Computed values

compound & system & functional & remark & result \\
\hline
the aqueous oxidation of the Si-Si bond of Si(SiH3)(OH)2-SiH3 (a cluster model of silicon) by H2SO5 & 3 further explicit waters, etchant at 1 mol/L, its parts already together, one-step oxidation & ωB97M-V/C-PCM//B3LYP-D4 & this method missed its lab check & Gibbs free energy of the reactant complex relative to the separated reactants at 25 °C 18.7 kJ mol⁻¹; Gibbs energy of the transition state relative to the separated reactants (2 Si-O bonds form, Si-Si breaks, O-O breaks and H transfer, 25 °C) 122.0 kJ/mol; product-complex free energy at 25 °C, referenced to the free reactants -546.4 kJ mol⁻¹ \\
Si-O cleavage by aqueous acetic acid in a Si(OH)2F-OSiH3 cluster representing SiO2 & associative attack at 1 molar etchant, with 3 more water molecules included explicitly & ωB97M-V/C-PCM//B3LYP-D4 & this method missed its lab check & Gibbs free energy of the reactant complex relative to the separated reactants at 25 °C 14.2 kJ mol⁻¹; ΔG(INT1, adduct) at 25 °C relative to separated reactants 55.6 kJ mol⁻¹; ΔG(IM2) relative to isolated reactants (adduct, T = 25 °C) 69.2 kJ mol⁻¹; free energy of the third transition state (Si-O bond breaking) with respect to the isolated reactants at 25 °C 78.3 kJ mol⁻¹; product-complex free energy at 25 °C, referenced to the free reactants 47.8 kJ mol⁻¹ \\
HF2⁻-mediated Ge–Si bond scission in the SiGe model cluster Ge(SiH3)3-SiH3 in water & with 3 extra water molecules treated explicitly, 1 mol L⁻¹ etchant, direct pathway involving no adduct & r2SCAN-D4/SMD//B3LYP-D4 & this method missed its lab check & Gibbs free energy of the reactant complex relative to the separated reactants at 25 °C 30.5 kJ mol⁻¹; Gibbs energy of the transition state relative to the separated reactants (Si-F forms, Ge-F forms, Ge-Si breaks and H transfer, 25 °C) 177.1 kJ/mol; product-complex free energy at 25 °C, referenced to the free reactants 47.3 kJ mol⁻¹ \\
aqueous cleavage of the Si-O bond of Si(CH3)2(CH2OC(O)(C(CH3)(=CH2)))-OCH2CH3 by OH⁻ & associative attack at 1 molar etchant, with 3 more water molecules included explicitly & PBE0-D3(BJ)/SMD//B3LYP-D4 & this method missed its lab check & Gibbs free energy of the reactant complex relative to the separated reactants at 25 °C 32.4 kJ mol⁻¹; ΔG at 25 °C from the separated reactants to the first transition state (Si–O bond formation with hydrogen transfer) 64.5 kJ mol⁻¹; ΔG_IM relative to the sum of the isolated reactants (adduct intermediate, T = 25 °C) 56.4 kJ mol⁻¹; ΔG(isolated reactants → transition state 2) for cleavage of the Si–O bond at 25 °C 65.1 kJ mol⁻¹; product-complex free energy at 25 °C, referenced to the free reactants -4.2 kJ mol⁻¹ \\
aqueous Si(CH2SiH3)2F-CH2SiH3 + H2O reaction (Si–C cleavage, cluster model of SiC or SiCO) & associative pathway in pure water, 3 extra explicit H2O & ωB97M-V/SMD//B3LYP-D4 & this method missed its lab check & Gibbs free energy of the reactant complex relative to the separated reactants at 25 °C 22.4 kJ mol⁻¹; ΔG of TS1 for Si-O bond formation at 25 °C with respect to the separate reactants 114.7 kJ mol⁻¹; ΔG(INT1, adduct) at 25 °C relative to separated reactants 107.8 kJ mol⁻¹; ΔG(IM2) relative to isolated reactants (adduct, T = 25 °C) 111.5 kJ mol⁻¹; Gibbs energy of the third transition state relative to the separated reactants (Si-C breaks and 2 H transfers, 25 °C) 181.5 kJ/mol; product-complex free energy at 25 °C, referenced to the free reactants -69.2 kJ mol⁻¹ \\
aqueous cleavage of the Si-O bond of Si(OSiH3)2(OH)-OSiH3 (a cluster model of SiO2) by water (helped by acetic acid) & associative attack at 1 molar etchant, with 3 more water molecules included explicitly & ωB97M-V/SMD//B3LYP-D4 & this method missed its lab check & Gibbs free energy of the reactant complex relative to the separated reactants at 25 °C 14.3 kJ mol⁻¹; ΔG of TS1 for Si-O bond formation at 25 °C with respect to the separate reactants 60.4 kJ mol⁻¹; ΔG_IM relative to the sum of the isolated reactants (adduct intermediate, T = 25 °C) 53.8 kJ mol⁻¹; Gibbs free energy of TS2 (Si–O bond cleavage with 2 H transfers) relative to the separated reactants at 25 °C 85.9 kJ mol⁻¹; product-complex free energy at 25 °C, referenced to the free reactants 28.3 kJ mol⁻¹ \\
the aqueous cleavage of the Si-N bond of Si(OH)2-NH in the ring Si(OH)2NH(SiH2NH) (a cluster model of silicon nitride) by OH⁻ & 3 further explicit waters, etchant at 1 mol/L, associative path & r2SCAN-D4/SMD//B3LYP-D4 & this method missed its lab check & Gibbs free energy of the reactant complex relative to the separated reactants at 25 °C -6.7 kJ mol⁻¹; ΔG of TS1 for Si-O bond formation at 25 °C with respect to the separate reactants 34.4 kJ mol⁻¹; ΔG_IM relative to the sum of the isolated reactants (adduct intermediate, T = 25 °C) -8.3 kJ mol⁻¹; product-complex free energy at 25 °C, referenced to the free reactants -115.0 kJ mol⁻¹ \\
the aqueous cleavage of the Si-N bond of Si(NH2)3-NH2 (a cluster model of silicon nitride) by HF2⁻ with NH4⁺ & 3 further explicit waters, etchant at 1 mol/L, its parts already together, associative path & LC-ωPBE-D3(BJ)/SMD//B3LYP-D4 & this method missed its lab check & Gibbs free energy of the reactant complex relative to the separated reactants at 25 °C 5.1 kJ mol⁻¹; ΔG of TS1 for Si-F bond formation at 25 °C with respect to the separate reactants 22.4 kJ mol⁻¹; ΔG(INT1, adduct) at 25 °C relative to separated reactants -31.5 kJ mol⁻¹; Gibbs free energy of the second transition state (H transfer) relative to the separated reactants at 25 °C -20.3 kJ mol⁻¹; ΔG(IM2) relative to isolated reactants (adduct, T = 25 °C) -37.4 kJ mol⁻¹; free energy of the third transition state (Si-N bond breaking) with respect to the isolated reactants at 25 °C -10.8 kJ mol⁻¹ \\
the aqueous cleavage of the Si-C bond of Si(OH)3-CH2SiH3 (a cluster model of SiC or SiCO) by acid hydrolysis with H3O⁺ & 4 further explicit waters, etchant at 1 mol/L, direct path with no adduct & ωB97M-V/SMD//B3LYP-D4 & this method missed its lab check; probably too high, as the hydronium must stay beside the bond & Gibbs free energy of the reactant complex relative to the separated reactants at 25 °C 24.4 kJ mol⁻¹; ΔG(TS1) vs. separated reactants (H transfer, 25 °C) 160.7 kJ mol⁻¹; intermediate Gibbs free energy w.r.t. reactants at infinite separation (unbroken bond, 25 °C) 130.3 kJ mol⁻¹; Gibbs energy of the second transition state relative to the separated reactants (Si-O forms, Si-C breaks and H transfer, 25 °C) 145.9 kJ/mol; product-complex free energy at 25 °C, referenced to the free reactants -50.8 kJ mol⁻¹ \\
bond-cleaving attack of HF, accompanied by H3PO4, on the Si–N bond of the Si3N4 cluster model Si(NH2)3-NH2 in water & associative mechanism, 3 additional explicit waters, preformed etchant complex at 1 mol/L & ωB97M-V/SMD//B3LYP-D4 & this method missed its lab check & Gibbs free energy of the reactant complex relative to the separated reactants at 25 °C -31.8 kJ mol⁻¹; ΔG of TS1 for Si-F bond formation at 25 °C with respect to the separate reactants -8.5 kJ mol⁻¹; ΔG(INT1, adduct) at 25 °C relative to separated reactants -94.5 kJ mol⁻¹; ΔG(IM2) relative to isolated reactants (adduct, T = 25 °C) -81.9 kJ mol⁻¹; free energy of the third transition state (Si–O bond forming, hydrogen transfer) with respect to the isolated reactants at 25 °C -62.2 kJ mol⁻¹; ΔG(INT3, adduct) vs. separated reactants at 25 °C -135.2 kJ mol⁻¹ \\
Si–Si bond cleavage by HF in water at the (100)-like SiH2-Si edge site of the H-terminated Si10 cage cluster & with 3 extra water molecules treated explicitly, 1 mol L⁻¹ etchant, direct pathway involving no adduct & ωB97M-V/SMD//B3LYP-D4 & this method missed its lab check & Gibbs free energy of the reactant complex relative to the separated reactants at 25 °C 26.7 kJ mol⁻¹; activation free energy with respect to the isolated reactants at 25 °C (Si–Si scission with Si–F formation and 3 H transfers) 108.4 kJ mol⁻¹; product-complex free energy at 25 °C, referenced to the free reactants -29.7 kJ mol⁻¹ \\
the aqueous cleavage of the B-O bond of B(OH)2-OSi(OH)3 (a cluster model of borosilicate glass) by NH2OH (by its O) & 3 further explicit waters, etchant at 1 mol/L, associative path & LC-ωPBE-D3(BJ)/SMD//B3LYP-D4 & this method missed its lab check & Gibbs free energy of the reactant complex relative to the separated reactants at 25 °C 16.2 kJ mol⁻¹; ΔG of TS1 for B-O bond formation at 25 °C with respect to the separate reactants 39.8 kJ mol⁻¹; ΔG(INT1, adduct) at 25 °C relative to separated reactants 0.1 kJ mol⁻¹; Gibbs free energy of the second transition state (H transfer) relative to the separated reactants at 25 °C 46.2 kJ mol⁻¹; ΔG(IM2) relative to isolated reactants (adduct, T = 25 °C) 47.3 kJ mol⁻¹; free energy of the third transition state (B-O bond breaking) with respect to the isolated reactants at 25 °C 52.3 kJ mol⁻¹ \\
the aqueous cleavage of the Ge-H bond of GeH2(GeH3)-H (a cluster model of germanium) by HF2⁻ & 3 further explicit waters, etchant at 1 mol/L, direct path with no adduct & ωB97M-V/C-PCM//B3LYP-D4 & this method missed its lab check & Gibbs free energy of the reactant complex relative to the separated reactants at 25 °C 40.2 kJ mol⁻¹; activation free energy ΔG‡ for Ge–H scission with Ge–F bond formation and H transfer at 25 °C (referenced to infinitely separated reactants) 137.8 kJ mol⁻¹; product-complex free energy at 25 °C, referenced to the free reactants 19.9 kJ mol⁻¹ \\
Si–O bond cleavage in Si(OSiH3)F2-OSiH3 (SiO2 cluster model) by HF with H3PO4 in aqueous solution & associative mechanism, 3 additional explicit waters, preformed etchant complex at 1 mol/L & LC-ωPBE-D3(BJ)/SMD//B3LYP-D4 & this method missed its lab check & Gibbs free energy of the reactant complex relative to the separated reactants at 25 °C 32.3 kJ mol⁻¹; ΔG of TS1 for Si-F bond formation at 25 °C with respect to the separate reactants 57.3 kJ mol⁻¹; ΔG(INT1, adduct) at 25 °C relative to separated reactants 25.7 kJ mol⁻¹; ΔG(IM2) relative to isolated reactants (adduct, T = 25 °C) 35.6 kJ mol⁻¹; free energy of the third transition state (Si-O bond breaking) with respect to the isolated reactants at 25 °C 48.6 kJ mol⁻¹; product-complex free energy at 25 °C, referenced to the free reactants 35.7 kJ mol⁻¹ \\
the aqueous cleavage of the Ge-O bond of GeF3-OSiH3 (a cluster model of SiGe's oxide) by acid hydrolysis with H3O⁺ & 3 further explicit waters, etchant at 1 mol/L & ωB97M-V/SMD//B3LYP-D4 & this method missed its lab check & Gibbs free energy of the reactant complex relative to the separated reactants at 25 °C 42.6 kJ mol⁻¹; product-complex free energy at 25 °C, referenced to the free reactants -4.6 kJ mol⁻¹ \\
acidic In–Sb hydrolysis (cluster: In(OH)2(H2O)-SbH2, model for: InSb, etchant: aq. H3O⁺) & 1 M etchant, +3 explicit H2O, hydrolytic cleavage & PBE0-D3(BJ)/SMD//B3LYP-D4 & this method missed its lab check; includes the metal's uptake of water; the metal may hold too few waters & Gibbs free energy of the reactant complex relative to the separated reactants at 25 °C -39.3 kJ mol⁻¹; Gibbs energy of the first transition state relative to the separated reactants (3 H transfers, 25 °C) 83.6 kJ/mol; Gibbs free energy of the intermediate (bond intact, no new ligand other than water on the metal) relative to the separated reactants at 25 °C 45.1 kJ mol⁻¹; ΔG(isolated reactants → transition state 2) for cleavage of the In–Sb bond at 25 °C 66.5 kJ mol⁻¹; product-complex free energy at 25 °C, referenced to the free reactants 46.5 kJ mol⁻¹ \\
the aqueous cleavage of the Ge-H bond of GeH3-H by F⁻ & 3 further explicit waters, etchant at 1 mol/L, direct path with no adduct & DLPNO-CCSD(T)/CBS//B3LYP-D4 plus ωB97M-V/SMD solvation & this method missed its lab check & Gibbs free energy of the reactant complex relative to the separated reactants at 25 °C 30.4 kJ mol⁻¹; activation free energy ΔG‡ for Ge–H scission with Ge–F bond formation and H transfer at 25 °C (referenced to infinitely separated reactants) 185.4 kJ mol⁻¹; product-complex free energy at 25 °C, referenced to the free reactants 48.9 kJ mol⁻¹ \\
aqueous Si(OSiH3)2(OH)-NHSiH3 + HF + H3O⁺ reaction (Si–N cleavage, silicon oxynitride cluster model) & associative mechanism, 3 additional explicit waters, preformed etchant complex at 1 mol/L & r2SCAN-D4/SMD//B3LYP-D4 & this method missed its lab check & Gibbs free energy of the reactant complex relative to the separated reactants at 25 °C 18.6 kJ mol⁻¹; ΔG at 25 °C from the separated reactants to the first transition state (Si–F bond formation with hydrogen transfer) 29.6 kJ mol⁻¹; ΔG_IM relative to the sum of the isolated reactants (adduct intermediate, T = 25 °C) -10.9 kJ mol⁻¹; ΔG(isolated reactants → transition state 2) for cleavage of the Si–N bond at 25 °C 5.7 kJ mol⁻¹; product-complex free energy at 25 °C, referenced to the free reactants -52.7 kJ mol⁻¹ \\
aqueous cleavage of the Ge-Ge bond of GeH3-GeH3 (a cluster model of germanium) by F⁻ & with 3 extra water molecules treated explicitly, 1 mol L⁻¹ etchant, direct pathway involving no adduct & ωB97M-V/SMD//B3LYP-D4 & this method missed its lab check & Gibbs free energy of the reactant complex relative to the separated reactants at 25 °C 31.7 kJ mol⁻¹; Gibbs energy of the first intermediate relative to the separated reactants (with the bond broken and a new group on the center, 25 °C) 132.4 kJ/mol; G(INT2) − G(separated reactants) at 25 °C (bond broken, new group on the center) 131.3 kJ mol⁻¹; G(TS3, H transfer) − G(isolated reactants) at 25 °C 151.6 kJ mol⁻¹; product-complex free energy at 25 °C, referenced to the free reactants 55.6 kJ mol⁻¹ \\
H3O⁺-assisted cleavage of the Ge–O bond by HF in water for the GeCl(OH)2-OGeH3 cluster model of GeO2 & associative mechanism, 3 additional explicit waters, preformed etchant complex at 1 mol/L & LC-ωPBE-D3(BJ)/SMD//B3LYP-D4 & this method missed its lab check & Gibbs free energy of the reactant complex relative to the separated reactants at 25 °C 26.2 kJ mol⁻¹; ΔG at 25 °C from the separated reactants to the first transition state (Ge–F bond formation with hydrogen transfer) 44.5 kJ mol⁻¹; ΔG(INT1, adduct) at 25 °C relative to separated reactants 29.9 kJ mol⁻¹; ΔG(IM2) relative to isolated reactants (adduct, T = 25 °C) 5.0 kJ mol⁻¹; free energy of the third transition state (Ge-O bond breaking) with respect to the isolated reactants at 25 °C 31.8 kJ mol⁻¹; product-complex free energy at 25 °C, referenced to the free reactants 18.6 kJ mol⁻¹ \\
reaction GeF3-GeH3 + OH⁻ (Ge-Ge cleavage, aqueous, Ge cluster model) & associative attack at 1 molar etchant, with 3 more water molecules included explicitly & ωB97M-V/C-PCM//B3LYP-D4 & this method missed its lab check & Gibbs free energy of the reactant complex relative to the separated reactants at 25 °C 41.6 kJ mol⁻¹; ΔG_IM relative to the sum of the isolated reactants (adduct intermediate, T = 25 °C) -79.6 kJ mol⁻¹; Gibbs energy of the second transition state relative to the separated reactants (Ge-O forms, Ge-Ge breaks and H transfer, 25 °C) 48.6 kJ/mol; product-complex free energy at 25 °C, referenced to the free reactants -93.5 kJ mol⁻¹ \\
reaction in which H2SO5 in water oxidizes the germanium–silicon bond of the SiGe model cluster Ge(SiH3)(OH)2-SiH3 & multi-step oxidation pathway, 3 extra explicit waters, 1 mol L⁻¹ pre-associated etchant & r2SCAN-D4/SMD//B3LYP-D4 & this method missed its lab check & Gibbs free energy of the reactant complex relative to the separated reactants at 25 °C 0.2 kJ mol⁻¹; ΔG at 25 °C from the separated reactants to the first transition state (Ge–O bond formation with hydrogen transfer) 33.2 kJ mol⁻¹; ΔG_IM relative to the sum of the isolated reactants (adduct intermediate, T = 25 °C) 6.5 kJ mol⁻¹; Gibbs free energy of TS2 (Si–O bond formation, Ge–Si and O–O bond cleavage, H transfer) relative to the separated reactants at 25 °C 51.3 kJ mol⁻¹; product-complex free energy at 25 °C, referenced to the free reactants -447.6 kJ mol⁻¹ \\
aqueous Ge–O cleavage of Ge(OH)3-OH by the HF/H3O⁺ pair & associative mechanism, 3 additional explicit waters, preformed etchant complex at 1 mol/L & LC-ωPBE-D3(BJ)/SMD//B3LYP-D4 & this method missed its lab check & Gibbs free energy of the reactant complex relative to the separated reactants at 25 °C 26.4 kJ mol⁻¹; ΔG at 25 °C from the separated reactants to the first transition state (Ge–F bond formation with hydrogen transfer) 43.7 kJ mol⁻¹; ΔG(INT1, adduct) at 25 °C relative to separated reactants 35.4 kJ mol⁻¹; ΔG(IM2) relative to isolated reactants (adduct, T = 25 °C) 16.2 kJ mol⁻¹; ΔG(INT3, adduct) vs. separated reactants at 25 °C 5.7 kJ mol⁻¹; free energy of the third transition state (Ge-O bond breaking) with respect to the isolated reactants at 25 °C 23.7 kJ mol⁻¹ \\
the aqueous cleavage of the Si-N bond of Si(NH2)2F-NHSiH3 (a cluster model of silicon nitride) by H3PO4 & 3 further explicit waters, etchant at 1 mol/L, associative path & r2SCAN-D4/SMD//B3LYP-D4 & this method missed its lab check & Gibbs free energy of the reactant complex relative to the separated reactants at 25 °C -1.2 kJ mol⁻¹; ΔG of TS1 for Si-O bond formation at 25 °C with respect to the separate reactants 5.3 kJ mol⁻¹; ΔG(INT1, adduct) at 25 °C relative to separated reactants -41.8 kJ mol⁻¹; ΔG‡ of TS2 (2 H transfers) measured from the separated reactants at 25 °C -33.1 kJ mol⁻¹; ΔG(IM2) relative to isolated reactants (adduct, T = 25 °C) -63.7 kJ mol⁻¹; G_rel of the 3rd TS (Si-O bond-forming step, T = 25 °C, zero at separated reactants) -37.3 kJ mol⁻¹ \\